BaLa3Ga4 intermetallic (space group Pmmm)
functional: r²SCAN+rVV10
crystallographic density Dx: 5.78 g cm⁻³
decomposition energy (negative if stable): 46 meV/atom
cohesive energy: 3.99 eV atom⁻¹
density of states at the Fermi energy: 0.69 per eV per atom

Ca15Ge8SiO32 (space group P1)
functional: r²SCAN
crystallographic density Dx: 3.55 g cm⁻³
decomposition energy (negative if stable): 31 meV/atom
cohesive energy: 5.58 eV atom⁻¹

TiNbIrPtB5 (space group P-3m1), no spin
functional: r²SCAN
crystallographic density Dx: 10.36 g cm⁻³
cohesive energy: 6.72 eV atom⁻¹
density of states at the Fermi energy: 0.185 per eV per atom

Sc6TaTe7I7 (space group R32)
functional: optB86b-vdW
crystallographic density Dx: 5.27 g cm⁻³
decomposition energy (negative if stable): 119 meV/atom
density of states at the Fermi energy: 0.45 per eV per atom

SnHf18NiBe17Cs2Te17 (space group C2)
functional: r²SCAN+rVV10
crystallographic density Dx: 7.07 g cm⁻³
decomposition energy (negative if stable): 51 meV/atom
cohesive energy: 4.90 eV atom⁻¹
density of states at the Fermi energy: 0.24 per eV per atom

Cs2LiInBi2 intermetallic (space group P-4m2)
functional: r²SCAN+rVV10
crystallographic density Dx: 5.97 g cm⁻³
decomposition energy (negative if stable): 8 meV/atom
cohesive energy: 2.39 eV atom⁻¹
density of states at the Fermi energy: 0.04 per eV per atom

scandium molybdenum silicide (Sc2MoSi2) (space group C2/m)
functional: r²SCAN
crystallographic density Dx: 4.49 g cm⁻³
decomposition energy (negative if stable): 83 meV/atom
cohesive energy: 5.28 eV atom⁻¹
density of states at the Fermi energy: 0.30 per eV per atom

lithium silver bismuth selenide (Li3AgBi4Se8) (space group R-3m)
functional: r²SCAN+rVV10
crystallographic density Dx: 6.86 g cm⁻³
decomposition energy (negative if stable): 4 meV/atom
cohesive energy: 3.18 eV atom⁻¹

Th5La7Cs4Ge10Se14 (space group P3m1)
functional: r²SCAN
crystallographic density Dx: 6.03 g cm⁻³
decomposition energy (negative if stable): 138 meV/atom
cohesive energy: 4.83 eV atom⁻¹
density of states at the Fermi energy: 0.19 per eV per atom

Fe9B2As4 (space group I-42m)
functional: r²SCAN
crystallographic density Dx: 7.69 g cm⁻³
cohesive energy: 4.43 eV atom⁻¹
density of states at the Fermi energy: 0.565 per eV per atom

Ni5Be6 intermetallic (space group Immm)
functional: r²SCAN
crystallographic density Dx: 5.73 g cm⁻³
decomposition energy (negative if stable): 104 meV/atom
cohesive energy: 4.52 eV atom⁻¹
density of states at the Fermi energy: 0.31 per eV per atom

FeNiB (space group C2)
functional: r²SCAN
crystallographic density Dx: 7.82 g cm⁻³
decomposition energy (negative if stable): 43 meV/atom
cohesive energy: 5.39 eV atom⁻¹
density of states at the Fermi energy: 0.54 per eV per atom